Calculated properties

GGA-PBEsol run on Pd ad-cluster of 6 atoms on Al(111), unreacted with the surface (remark: the same calculation in r2SCAN+rVV10 missed its lab check; a larger cell may hold a lower, longer shape; rests on an intact structure that is metastable against reacting with the surface) finished: energy of the heaped or upright form relative to the flat-lying form = 1.51 eV
r2SCAN on HSE06 geometries run on HfZrO4 (space group Pc), S on O's site, polar orthorhombic phase, Hf and Zr in alternate (001) planes, charge -1, spin 1/2, on the O site with 1 Hf and 2 Zr at a mean 2.11 Å, about C1 symmetry, nucleus: Zr with 7 O at 2.09 to 2.22 Å, 3.19 Å from the atom with the most spin (remark: not checked against measurements) finished: quadrupolar coupling constant of ⁹¹Zr = 11.9 MHz